| Crystal | Space group | Theory | Remark | Formation energy from the elements [eV atom⁻¹] |
|---|---|---|---|---|
| BaB₂ZrS₃O₃ | P1 | SCAN+rVV10 | - | -2.29 |
| ScHfN | P6̄m2 | r2SCAN+SOC | - | -1.36 |
| NbTaCr | Imma | DFT-HSE06 | - | 0.37 |
| PbCu₂O₃ | Cmmm | r2SCAN-L | - | -0.83 |
| BaPt₂Cu₄ | I4/mmm | vdW-DF-cx | - | -0.19 |
| MgCrCl6 | R-3 | DFT (LDA) | doubtful: it includes the strain energy of another functional's geometry | -1.38 |
| PtFe2 | Fm-3m | MACE-MPA-0 (machine-learned potential) | - | 0.34 |
| PbZrO3 | R-3c | DFT-r2SCAN | - | -2.75 |
| Ag₂MgGeTe₄ | I4̄ | DFT-r2SCAN | - | -0.33 |
| InB3As4 | P-4m2 | SCAN | doubtful: it includes the strain energy of another functional's geometry | 0.07 |
| ilmenite-type ZnSnO₃ | R3̄ | vdW-DF-cx | doubtful: it includes the strain energy of another functional's geometry | -1.75 |
| InGa₃AlN₅ | Imm2 | r2SCAN+D4 | - | -0.75 |
| Mg3Pd2AuGa3 | P-62m | OFR2 | doubtful: it includes the strain energy of another functional's geometry | -0.49 |
| TaPt | Pmma | DFT (LDA) | - | -0.68 |
| CsLaS₂ | R3̄m | vdW-DF2 | - | -2.29 |
| BiSc₃S₂Te₄ | R3m | SG4 | doubtful: it includes the strain energy of another functional's geometry | -1.02 |